Calculations on the Zr–vacancy pair moving on the Cu sublattice in Cu (path: the lowest for long-range travel) with DFT (PBEsol) (remark: this method missed its lab check) yield a volume of migration, defined as +∂Em/∂p of 2.4 Å3, a dE_m/dε for in-plane biaxial strain, (111) plane (ε > 0 in tension, min. over orientations) of -46 meV/%, a strain derivative of the migration barrier for biaxial strain in the (111) plane (tensile positive), maximum over orientations of -19 meV/%, a lower limit over orientations of the slope of hopping barrier versus tensile strain, uniaxial loading along [100] of -67 meV/% and a maximum strain derivative of the migration barrier over orientations, uniaxial stress along [100] (tensile strain positive) of 51 meV/%.
Calculations on Co_i diffusion in cubic diamond (C) (path: the lowest for long-range travel, charge +1) with DFT (r2SCAN) (remark: a rival form or path lies close; this method missed its lab check) yield a volume of migration, defined as +∂Em/∂p of 1.2 Å3, a dE_m/dε for in-plane biaxial strain, (001) plane (ε > 0 in tension, min. over orientations) of -105 meV/%, a strain derivative of the migration barrier for biaxial strain in the (001) plane (tensile positive), maximum over orientations of 34 meV/%, a lower limit over orientations of the slope of hopping barrier versus tensile strain, uniaxial loading along [110] of -132 meV/% and a maximum strain derivative of the migration barrier over orientations, uniaxial stress along [110] (tensile strain positive) of 165 meV/%.
With DFT (r2SCAN), we obtain for Cl migration by the vacancy mechanism in bixbyite In2O3 in Ia-3 (path: the lowest for long-range travel, on O's site, paired with a vacancy of O, charge +3) (remark: a rival form or path lies close; not checked against measurements) a volume of migration, defined as +∂Em/∂p of 6.0 Å3, a dE_m/dε for in-plane biaxial strain, (001) plane (ε > 0 in tension, min. over orientations) of -111 meV/%, a strain derivative of the migration barrier for biaxial strain in the (001) plane (tensile positive), maximum over orientations of -29 meV/%, a lower limit over orientations of the slope of hopping barrier versus tensile strain, uniaxial loading along [110] of -117 meV/% and a maximum strain derivative of the migration barrier over orientations, uniaxial stress along [110] (tensile strain positive) of 84 meV/%.
Calculations on S_i diffusion in Si (path: the lowest for long-range travel, charge 0) with DFT (PBEsol) (remark: the same calculation in r2SCAN missed its lab check) yield a volume of migration, defined as +∂Em/∂p of -1.0 Å3, a dE_m/dε for in-plane biaxial strain, (001) plane (ε > 0 in tension, min. over orientations) of -90 meV/%, a strain derivative of the migration barrier for biaxial strain in the (001) plane (tensile positive), maximum over orientations of 200 meV/%, a lower limit over orientations of the slope of hopping barrier versus tensile strain, uniaxial loading along [110] of -47 meV/% and a maximum strain derivative of the migration barrier over orientations, uniaxial stress along [110] (tensile strain positive) of 125 meV/%.
Calculations on F_i diffusion in GaN (path: the lowest for long-range travel along one line, charge -1) with hybrid DFT (HSE06) (remark: a rival form or path lies close; not checked against measurements) yield a volume of migration, defined as +∂Em/∂p of 2.3 Å3, a strain derivative of the migration barrier for biaxial strain in the (001) plane (tensile positive) of -231 meV/% and a slope of the hopping barrier versus tensile strain for uniaxial loading along [100] of -79 meV/%.
With RPBE, we obtain for the W–vacancy pair moving on the Nb sublattice in Nb (path: the lowest for long-range travel) (remark: a rival form or path lies close; an unconfirmed saddle; the same calculation in PBEsol missed its lab check) a volume of migration, defined as +∂Em/∂p of 0.1 Å3, a dE_m/dε for in-plane biaxial strain, (110) plane (ε > 0 in tension, min. over orientations) of -53 meV/%, a strain derivative of the migration barrier for biaxial strain in the (110) plane (tensile positive), maximum over orientations of 52 meV/% and a slope of the hopping barrier versus tensile strain for uniaxial loading along [100] of 0 meV/%.
Calculations on the C–vacancy pair moving on the N sublattice in AlN (path: the lowest for long-range travel within one plane, charge 0) with DFT (PBEsol) (remark: a rival form or path lies close; not checked against measurements) yield a volume of migration, defined as +∂Em/∂p of 4.7 Å3, a strain derivative of the migration barrier for biaxial strain in the (001) plane (tensile positive) of -25 meV/%, a lower limit over orientations of the slope of hopping barrier versus tensile strain, uniaxial loading along [100] of -30 meV/% and a maximum strain derivative of the migration barrier over orientations, uniaxial stress along [100] (tensile strain positive) of 28 meV/%.
Calculations on Au migration by the vacancy mechanism in Mo in Im-3m (path: the lowest for long-range travel, on Mo's site, paired with a vacancy of Mo) with RPBE (remark: the same calculation in PBEsol missed its lab check) yield a volume of migration, defined as +∂Em/∂p of 0.6 Å3, a dE_m/dε for in-plane biaxial strain, (110) plane (ε > 0 in tension, min. over orientations) of -57 meV/%, a strain derivative of the migration barrier for biaxial strain in the (110) plane (tensile positive), maximum over orientations of 49 meV/%, a lower limit over orientations of the slope of hopping barrier versus tensile strain, uniaxial loading along [100] of -9 meV/% and a maximum strain derivative of the migration barrier over orientations, uniaxial stress along [100] (tensile strain positive) of 4 meV/%.